{"formula": "aqueous W-O scission with H₂PO₄⁻ as the etching species (WO₂(OH)-OWO₂OH cluster for WO₃)", "case": "3 further explicit waters, etchant at 1 mol/L, a path on which the metal first binds the new group", "xc": "ωB97M-V/C-PCM//B3LYP-D4", "remark": "this method missed its lab check; in ωB97M-V/SMD it lies below a neighboring minimum, so is no barrier from that side; includes the metal's uptake of water; the metal may hold too few waters; forms with a further bridge, which can be much lower, were left out", "ΔG_TS1 referenced to the separate reactants (W–O bond making and H transfer, T = 25 °C) [kJ/mol]": -56.2}
{"formula": "non-crystalline In–Ga–Zn oxide with [In]:[Ga]:[Zn] = 1:2:1", "case": "14 O atoms (those within 4 Å of the defect) at an O vacancy (charge +2; the missing O was bonded to 1 In, 1 Ga and 1 Zn; nearest metals Zn at 2.1 Å, Ga at 2.7 Å, In at 2.9 Å, Zn at 3.4 Å and Ga at 3.5 Å)", "xc": "r²SCAN", "remark": "not checked against measurements; a learned potential made the glass; includes a lasting rearrangement of the glass; without the cell's charged background, about 0.2 eV higher per unit of positive charge", "mean initial-state chemical shift in O 1s binding energy with respect to the same sites in the defect-free host [eV]": 0.07}
{"formula": "non-crystalline Ga-Zn oxide of metal composition Ga:Zn = 5:1", "case": "O atom (bonded to 3 Ga; 2.41 Å from the defect) at an O vacancy (charge +2; the missing O was bonded to 2 Ga and 1 Zn; nearest metals Ga at 2.0 Å, Zn at 2.4 Å, Ga at 2.9 Å, Ga at 3.0 Å and Ga at 3.1 Å)", "xc": "LAK on r²SCAN geometries", "remark": "such values missed their lab check; a learned potential made the glass; includes a lasting rearrangement of the glass", "electric quadrupole coupling constant C_Q of the O-17 nucleus [MHz]": 3.40}
{"formula": "gaseous HfOBr", "case": "name: bromooxohafnium", "xc": "PBE0-D3(BJ)//ωB97X-D3(BJ)", "remark": "not checked against measurements", "vertical ionization energy [eV]": 7.75, "adiabatic ionization energy [eV]": 7.62, "EA (vertical) [eV]": 1.77, "adiabatic electron affinity [eV]": 1.82, "first VDE of the corresponding monoanion [eV]": 1.94}
{"formula": "conversion of cyclo[CH(CH₂CH₃)CH₂CH₂CH₂CH₂]* to cyclo[C(CH₂CH₃)CH₂CH₂CH₂CH₂]* + H* over IrSi(011) (Si-terminated, axes chosen so that b < a < c)", "xc": "harmonic transition-state theory on rev-vdW-DF2", "remark": "this method missed its lab check on barriers", "decadic logarithm of the forward rate coefficient in s⁻¹ at 200 °C": 0.9, "decadic logarithm of the forward rate coefficient in s⁻¹ at 300 °C": 2.9, "decadic logarithm of the forward rate coefficient in s⁻¹ at 400 °C": 4.3, "log10 of the reverse rate coefficient in s⁻¹ per surface site at 300 °C, for unit coverages of the reacting species": -0.2, "common logarithm of the reaction probability per molecule striking the surface from the gas at 300 °C": -8.3}
{"formula": "non-crystalline In–Ga–Zn oxide with [In]:[Ga]:[Zn] = 1:1:4", "case": "Zn atom (bonded to 4 O; 3.19 Å from the defect) at an O vacancy holding one H (charge -1; as H on metal; the missing O was bonded to 4 Zn; nearest metals Zn at 1.1 Å, Zn at 1.6 Å, Zn at 2.2 Å, Zn at 3.2 Å and Zn at 3.3 Å)", "xc": "LAK on r²SCAN geometries", "remark": "such values missed their lab check; a learned potential made the glass; metals trap two of the electrons, and in HSE06 such forms are almost never as stable as charge +1; includes a lasting rearrangement of the glass", "zinc-67 quadrupolar coupling C_Q [MHz]": 21.5}
{"formula": "the reaction AlH(CH3)2Cl* + Rh(PF3)2* → Rh(CH3)(PF3)2* + AlH(CH3)Cl* on Al/Rh-terminated RhAl(110)", "xc": "rev-vdW-DF2", "remark": "this method puts whole depositions too far uphill; a bond is so stretched that an adsorbate may be little more than its pieces", "reaction energy for separately adsorbed reactants and products [eV]": 0.41}
{"formula": "short-circuited VN(001)/PbTiO₃(001)/VN(001) heterostructure with PbTiO₃ in the tetragonal P4mm phase", "case": "17 cation planes thick, ending in PbO, rock-salt VN strained to fit the film, abrupt single-domain model", "xc": "PBEsol on r²SCAN+rVV10 geometries", "remark": "the same calculation in HSE06 missed its lab check; the electrode is strained by up to 5.3%; carriers spilled into the film in r2SCAN+rVV10, so barriers and fields reflect a pinned band edge, not the interface", "electron Schottky barrier height with polarization pointing away from the interface [eV]": -0.11, "EC − EF at the interface that the polarisation points towards [eV]": -0.05, "Φp (P pointing away from the interface) [eV]": 1.82, "Schottky barrier for holes ΦBp (P toward the contact) [eV]": 1.76}
{"formula": "BH₃ on clean Mo(110)", "case": "coverage 0.89 per nm², intact", "xc": "rev-vdW-DF2", "remark": "the same calculation in r2SCAN+rVV10 missed its lab check; counts from the monomer, though the vapour can be largely dimers", "electronic adsorption energy ΔE_ads, exothermic negative [eV]": -2.97}
{"formula": "a-Si₃N₄ with 4.3 NH₂/nm² and 4.3 NH/nm²", "case": "reaction N-H* + Hf(NMe2)4 → N-Hf(NMe2)3* + HNMe2 (Hf(NMe2)4 = tetrakis(dimethylamido)hafnium) at a full inhibitor layer of acetylacetone (enol) (bound by Hacac + NH2* → C5H7O2* + NH3; 3.4 per nm²), less one molecule per cell,, 1.16 nm² cell", "xc": "r²SCAN+rVV10", "remark": "one patch of a glass that a learned potential made; the slab has a lower form", "transition-state H···N separation, minimum of 4 reacting pairs [Å]": 1.06, "longest reacting H–N distance at the TS (of 4) [Å]": 1.66, "shorter forming-or-breaking Hf-N distance at the TS [Å]": 2.22, "longer reacting Hf-N distance at the transition state [Å]": 2.62}
{"formula": "gaseous TaCl4Br⁺", "case": "doublet, cation of: bromotetrachlorotantalum", "xc": "ωB97X-D3(BJ)", "zero point energy (ZPE) [eV]": 0.173, "lowest normal-mode frequency (harmonic) [cm^-1]": 24, "ω_max (harmonic) [cm^-1]": 471}
{"formula": "aqueous cleavage of the Si-N bond of Si(NH2)-NH at a corner of the cage Si4(NH)6, whose other corners bear H (a cluster model of silicon nitride) by acid hydrolysis with H3O⁺", "case": "3 further explicit waters, etchant at 1 mol/L, associative path", "xc": "PBE0-D3(BJ)/SMD//B3LYP-D4", "remark": "this method missed its lab check; the change with temperature is unreliable; ωB97M-V's Si-N barriers are far below those from measured etch rates", "log10 k (Eyring, per bond, k in s⁻¹, 80 °C, 1 M etchant)": 9.3, "log10 k (Eyring, per bond, k in s⁻¹, 160 °C, 1 M etchant)": 9.9}
{"formula": "methylated amorphous SiO2 (a model of SiOCH), with 2.8 Si-CH3 and 1.4 OH per nm²", "case": "reaction C2H3O2* + NH3 → AcOH + NH2* at a full inhibitor layer of acetic acid (bound by AcOH + OH* → C2H3O2* + H2O; 0.7 per nm²), 1.45 nm² cell, gas at 10 Pa", "xc": "transition-state theory on r²SCAN+rVV10", "remark": "this method missed its lab check on layers' densities and losses; one patch of a glass that a learned potential made; the slab may have a lower form", "Arrhenius parameter Ea for the rate constant from the adsorbed state at 250 °C [eV]": 0.54, "log10(A / s⁻¹) for the reaction from the adsorbed state at 250 °C": 12.5, "log k (base 10, k in s⁻¹) for the surface reaction from the adsorbed state at 250 °C": 7.3, "log10 of the rate constant of the reverse reaction in s⁻¹ at 250 °C": 8.8, "base-10 logarithm of the reactive sticking coefficient, 250 °C": -7.4}
{"formula": "IGZO", "sg": "P2/m, monoclinic", "case": "Hᵢ-V_Zn complex, Ga and Zn ordered in rows, charge -1, atom: Ga with 5 O at 1.87 to 2.02 Å, 3.1 Å from the defect", "xc": "PBEsol ΔSCF on r²SCAN geometries", "remark": "such values missed their lab check, which had only other elements", "EB(Ga 2p) − EB(Ga 2p, perfect crystal) [eV]": -0.59}
{"formula": "scandium trialuminide", "sg": "Pm3̄m, cubic", "case": "V_Sc–N complex, N next to 4 Al and 1 Sc", "xc": "r²SCAN", "minimum N-Al distance [Å]": 1.95, "minimum N-Sc distance [Å]": 2.24, "d(N–V_Sc) with the vacancy at the nearest ideal Sc site [Å]": 1.95}
{"formula": "bare (100) face of TiN", "case": "H2O adsorbed on a full inhibitor layer of acetic acid (bound by AcOH → C2H3O2* + ½ H2; 5.6 per nm²), 1.78 nm² cell", "xc": "optB88-vdW//r²SCAN+rVV10", "remark": "r2SCAN+rVV10 missed its lab check on layers' densities and losses", "molecular adsorption energy (negative if bound) [eV]": -0.70}
{"formula": "SiGe (F-43m) with Sb on 3.7% of the Si sites (8.7×10²⁰ cm⁻³)", "case": "ordered alloy, periodic array of neutral dopants, at the undoped r2SCAN lattice, no spin-orbit coupling", "xc": "HSE06 on r²SCAN geometries", "remark": "not checked against measurements", "Fermi level position above the CBM [eV]": 0.269}
{"formula": "gaseous CrO2Cl2", "case": "name: dichlorodioxochromium", "xc": "binary-encounter-Bethe (BEB) theory on Hartree-Fock orbitals with an ωB97M-V threshold", "remark": "not checked against measurements; its ionization threshold is unsure; Hartree-Fock's electronic state may differ from DFT's", "total EI cross section (15 eV) [Å²]": 0.522, "total EI cross section (20 eV) [Å²]": 2.64, "total EI cross section (30 eV) [Å²]": 6.10, "total EI cross section (50 eV) [Å²]": 9.34, "total EI cross section (70 eV) [Å²]": 10.3, "total EI cross section (100 eV) [Å²]": 10.4}
{"formula": "non-crystalline In–Ga–Zn oxide with [In]:[Ga]:[Zn] = 1:3:6", "case": "In atom (neighbours O at 2.08, 2.14, 2.14, 2.16 and 2.19 Å; nearest metal Zn at 3.17 Å; 5.1 Å from the defect) at an O vacancy (charge +1; the missing O was bonded to 1 In, 1 Ga and 2 Zn; nearest metals Ga at 1.9 Å, Zn at 2.0 Å, Zn at 2.3 Å, In at 2.8 Å and Ga at 3.5 Å)", "xc": "LAK on r²SCAN geometries", "remark": "a learned potential made the glass; this form is never the stable one in HSE06", "s-like net spin within the atom's PAW radius [electrons]": 0.003, "p-orbital spin population in the atom's PAW sphere [electrons]": 0.002, "atomic d spin population ρd within the PAW radius [electrons]": 0.000}
{"formula": "acetylacetone (enol) adsorbed on hydroxylated monoclinic HfO2(-111), with 2.3 terminal OH and 2.3 bridging OH per nm²", "case": "coverage 0.76 per nm², reacted: split into C5H7O2 (on Hf) and H (on O), 1 O-H bond opened", "xc": "RPBE-D3//r²SCAN+rVV10", "remark": "not checked against measurements; other products may be lower", "reactive adsorption energy relative to the gas-phase molecule (negative = exothermic) [eV]": -1.51}
{"formula": "[Ti(C₃H₆NO₂)(OH)₃(H₂O)](aq)", "case": "distorted octahedral, singlet, ligand bound by 1 amine N and 1 carboxyl O; ligand, in any protonation state: β-alaninate", "xc": "B3LYP-D4/C-PCM with no outer waters", "O–H distance for the bond involving the most positive hydrogen atom [Å]": 0.971, "ZPE [kJ/mol]": 426.9, "CN(Ti)": 6}
{"formula": "SiH₃Cl adsorbed on monolayer MoS₂ (freestanding)", "case": "coverage 0.72 per nm², intact", "xc": "r²SCAN+rVV10", "surface deformation energy [eV]": 0.00, "adsorbate preparation energy [eV]": 0.00, "adsorbate-surface interaction energy E_int at the adsorbed geometry [eV]": -0.26, "nonlocal dispersion contribution to the adsorption energy [eV]": -0.19, "change in zero-point energy upon adsorption [eV]": 0.02, "highest harmonic wavenumber of the adsorbate [cm^-1]": 2250}
{"formula": "monoclinic (P21/c) ZrO2 with Sr on 9.38% of the cation sites and compensating vacancies on 4.69% of the O sites", "case": "stress-free, one quasi-random Zr29Sr3O61 cell", "xc": "r²SCAN+rVV10", "effective coordination of Sr atoms": 6.4, "mean bond length at Sr sites [Å]": 2.430, "effective coordination of Zr atoms": 6.4, "mean bond length at Zr sites [Å]": 2.133, "effective coordination of O atoms": 3.3, "mean bond length at O sites [Å]": 2.142}
{"formula": "non-crystalline Al₂O₃ with 7.2 surface OH groups per square nanometer", "case": "butanal adsorbed, 1.11 nm² cell", "xc": "transition-state theory on optB88-vdW//r²SCAN+rVV10", "remark": "not checked against measurements; includes a surface proton's move; one patch of a glass that a learned potential made; the slab has a lower form", "activation energy of non-dissociative desorption at 250 °C (Arrhenius) [eV]": 1.06, "log10[k_des,mol (s⁻¹)] at 150 °C": 5.3, "log10[k_des,mol (s⁻¹)] at 250 °C": 7.8, "log10[k_des,mol (s⁻¹)] at 350 °C": 9.4, "log10[k_des,mol (s⁻¹)] at 450 °C": 10.5}